First-principles data

Formula & Case & Functional & Remark & Result \\
\hline
monoclinic (P21/c) Hf0.5Zr0.5O2 with Sr on 3.12% of the cation sites and compensating vacancies on 1.56% of the O sites & clamped to the polar phase's (001) plane at 0% biaxial strain, in its own lowest orientation, one quasi-random Zr16Hf15SrO63 cell & PBEsol & not checked against measurements & tr(ε^S)/3 (static, relative) 19.5; static κ normal to the film at fixed strain, long axis out-of-plane, 2-fold axis in-plane 16.4; average ion-clamped dielectric constant ε$_∞$ 5.10; lowest principal clamped static permittivity ε^S 16.1; intermediate principal component of the static permittivity tensor (clamped) 21.0; ε$_{max}$^S (static, largest principal value) 21.5 \\
polar orthorhombic (Pca21) Hf0.25Zr0.75O2 with Ge on 6.25% of the cation sites & stress-free, one quasi-random Zr23Hf7Ge2O64 cell & LDA & - & tr(ε^S)/3 (static, relative) 24.9; low-frequency dielectric constant along [100], the long axis, at constant strain 20.3; low-frequency dielectric constant along [010], clamped cell 27.1; ε$_{cc}$(0) at fixed strain, c being the polar axis 27.3 \\
tetragonal Hf$_{0.5}$Zr$_{0.5}$O$_2$ (P42/nmc) & clamped to the polar phase's (111) plane at -1% biaxial strain, in its own lowest orientation, one quasi-random Hf16Zr16O64 cell & r²SCAN+rVV10 & this method missed its lab check; functionals disagree widely & tr(ε^S)/3 (static, relative) 70.2; zero-frequency out-of-plane permittivity, strain-clamped, with the fourfold axis roughly 55° from the film normal 104.0; lowest principal clamped static permittivity ε^S 17.6; intermediate principal component of the static permittivity tensor (clamped) 51.2; ε$_{max}$^S (static, largest principal value) 141.8 \\
6.25 cat.% Al + 3.12 cat.% Si co-doped tetragonal HfO$_2$ (P42/nmc) with compensating O vacancies on 1.56% of O sites & stress-free, one quasi-random Hf29Al2SiO63 cell & r²SCAN+rVV10 & this method missed its lab check; the tetragonal cell is distorted, and is tetragonal only on average & tr(ε^S)/3 (static, relative) 28.5; lowest principal clamped static permittivity ε^S 18.4; intermediate principal component of the static permittivity tensor (clamped) 30.9; ε$_{max}$^S (static, largest principal value) 36.3 \\
tetragonal (P42/nmc) HfO2 with Al on 12.5% of the cation sites and compensating vacancies on 3.12% of the O sites & clamped to the polar phase's (001) plane at +2% biaxial strain, in its own lowest orientation, one quasi-random Hf28Al4O62 cell & r2SCAN & the same calculation in r2SCAN+rVV10 missed its lab check; the tetragonal cell is distorted, and is tetragonal only on average & tr(ε^S)/3 (static, relative) 26.9; out-of-plane static dielectric constant (constant strain, c axis in plane) 28.4; lowest principal clamped static permittivity ε^S 18.8; intermediate principal component of the static permittivity tensor (clamped) 27.6; ε$_{max}$^S (static, largest principal value) 34.3 \\
monoclinic (P21/c) HfO2 with Ba on 3.12% of the cation sites and compensating vacancies on 1.56% of the O sites & clamped to the polar phase's (111) plane at -1% biaxial strain, in its own lowest orientation, one quasi-random Hf31BaO63 cell & r2SCAN & not checked against measurements & tr(ε^S)/3 (static, relative) 22.1; clamped out-of-plane static permittivity, long axis ≈55° and twofold axis ≈55° from the film normal, normal within its acute angle 20.0; average ion-clamped dielectric constant ε$_∞$ 4.51; lowest principal clamped static permittivity ε^S 15.7; intermediate principal component of the static permittivity tensor (clamped) 21.5; ε$_{max}$^S (static, largest principal value) 29.1 \\
La/Ta co-doped tetragonal ZrO$_2$ (P42/nmc) with 3.12% La and 3.12% Ta on the cation sites & stress-free, one quasi-random Zr30LaTaO64 cell & r2SCAN & the same calculation in r2SCAN+rVV10 missed its lab check & tr(ε^S)/3 (static, relative) 64.1; lowest principal clamped static permittivity ε^S 19.1; intermediate principal component of the static permittivity tensor (clamped) 81.5; ε$_{max}$^S (static, largest principal value) 91.5 \\
P42/nmc tetragonal Hf$_{0.5}$Zr$_{0.5}$O$_2$ containing 12.5% cerium on the metal sites & clamped to the polar phase's (001) plane at -2% biaxial strain, in its own lowest orientation, one quasi-random Hf14Zr14Ce4O64 cell & r²SCAN+rVV10 & this method missed its lab check & tr(ε^S)/3 (static, relative) 51.8; static ε$_r$ normal to the film (constant strain, C$_4$ axis along the film normal) 20.6; lowest principal clamped static permittivity ε^S 20.6; intermediate principal component of the static permittivity tensor (clamped) 57.1; ε$_{max}$^S (static, largest principal value) 77.8 \\
Gd-doped, O-deficient tetragonal HfO$_2$ (P42/nmc) with Gd on 12.5% of cation sites and compensating vacancies on 3.12% of O sites & clamped to the polar phase's (001) plane at 0% biaxial strain, in its own lowest orientation, one quasi-random Hf28Gd4O62 cell & r²SCAN+rVV10 & this method missed its lab check; the tetragonal cell is distorted, and is tetragonal only on average & tr(ε^S)/3 (static, relative) 27.7; out-of-plane static dielectric constant (constant strain, c axis in plane) 31.6; lowest principal clamped static permittivity ε^S 20.0; intermediate principal component of the static permittivity tensor (clamped) 29.7; ε$_{max}$^S (static, largest principal value) 33.4 \\
polar orthorhombic (Pca21) HfO2 with Mo on 6.25% of the cation sites and compensating vacancies on 3.12% of the cation sites & stress-free, one quasi-random Hf29Mo2O64 cell & HSE06 & - & tr(ε^S)/3 (static, relative) 24.1; low-frequency dielectric constant along [100], the long axis, at constant strain 20.4; low-frequency dielectric constant along [010], clamped cell 24.3; ε$_{cc}$(0) at fixed strain, c being the polar axis 27.5 \\
polar orthorhombic (Pca21) ZrO2 with Y on 12.5% of the cation sites and compensating vacancies on 3.12% of the O sites & stress-free, one quasi-random Zr28Y4O62 cell & r²SCAN+rVV10 & a more distorted form of the stress-free polar phase is lower & tr(ε^S)/3 (static, relative) 25.8; average ion-clamped dielectric constant ε$_∞$ 4.85; low-frequency dielectric constant along [100], the long axis, at constant strain 20.6; low-frequency dielectric constant along [010], clamped cell 25.2; ε$_{cc}$(0) at fixed strain, c being the polar axis 31.5 \\
Nd-doped, O-deficient tetragonal HfO$_2$ (P42/nmc) with Nd on 6.25% of cation sites and compensating vacancies on 1.56% of O sites & stress-free, one quasi-random Hf30Nd2O63 cell & r²SCAN+rVV10 & this method missed its lab check; the tetragonal cell is distorted, and is tetragonal only on average & tr(ε^S)/3 (static, relative) 37.5; lowest principal clamped static permittivity ε^S 23.7; intermediate principal component of the static permittivity tensor (clamped) 32.3; ε$_{max}$^S (static, largest principal value) 56.3 \\
monoclinic P21/c ZrO$_2$ & clamped to the polar phase's (111) plane at +2% biaxial strain, in its own lowest orientation & r2SCAN & not checked against measurements & tr(ε^S)/3 (static, relative) 21.7; zero-frequency out-of-plane permittivity, strain-clamped, with long axis roughly 55° and twofold axis roughly 55° from the film normal and the normal in the obtuse monoclinic angle 22.4; average ion-clamped dielectric constant ε$_∞$ 5.01; lowest principal clamped static permittivity ε^S 18.0; intermediate principal component of the static permittivity tensor (clamped) 23.1; ε$_{max}$^S (static, largest principal value) 23.9 \\
In-Ta co-doped m-ZrO$_2$ (P21/c), 12.5 cat% In and 12.5 cat% Ta & stress-free, one quasi-random Zr24In4Ta4O64 cell & LDA & - & tr(ε^S)/3 (static, relative) 20.0; lowest principal clamped static permittivity ε^S 16.2; intermediate principal component of the static permittivity tensor (clamped) 21.3; ε$_{max}$^S (static, largest principal value) 22.7 \\
monoclinic P21/c ZrO$_2$ with 6.25% cation-site Ga doping and 1.56% of O sites vacant for charge compensation & clamped to the polar phase's (111) plane at +1% biaxial strain, in its own lowest orientation, one quasi-random Zr30Ga2O63 cell & LDA & not checked against measurements & tr(ε^S)/3 (static, relative) 21.2; zero-frequency out-of-plane permittivity, strain-clamped, with long axis roughly 55° and twofold axis roughly 55° from the film normal and the normal in the obtuse monoclinic angle 22.0; average ion-clamped dielectric constant ε$_∞$ 5.44; lowest principal clamped static permittivity ε^S 19.8; intermediate principal component of the static permittivity tensor (clamped) 21.0; ε$_{max}$^S (static, largest principal value) 22.7 \\
Ba-doped SrTiO$_3$ perovskite (3 Ba replacing Sr per 4 f.u.) & lowest arrangement found, (001) film at -2% biaxial strain, space group P4mm, pseudocubic axes a ≤ b, single domain at 0 K and fixed strain & LDA & the same calculation in r2SCAN+rVV10 missed its lab check; for one orientation of the dopants; the cell is polar, so this may be a frozen ferroelectric's response; omits the quantum motion that keeps real SrTiO3 non-polar & ⟨ε$_s$⟩ 78.2; total (electronic + ionic) out-of-plane dielectric constant 32.0; static dielectric constant ε$_0$ in the a direction 101; b-axis static dielectric constant 101; static permittivity ε$_c$ 32.0 \\